DFT results

crystal	case	theory	remark	quadrupole coupling C_Q of ⁷¹Ga [MHz]	field-gradient asymmetry η
a-InGaZnO<sub>4</sub> at a low density of 5.53 g/cm³	Ga atom (bonded to 4 O; 2.33 Å from the defect) at an O vacancy (charge +2; the missing O was bonded to 1 Ga and 2 Zn; nearest metals Zn at 2.3 Å, Ga at 2.3 Å, Ga at 3.0 Å, Zn at 3.2 Å and Ga at 3.8 Å)	DFT-r2SCAN	such values missed their lab check; a learned potential made the glass; includes a lasting rearrangement of the glass	29.5	0.51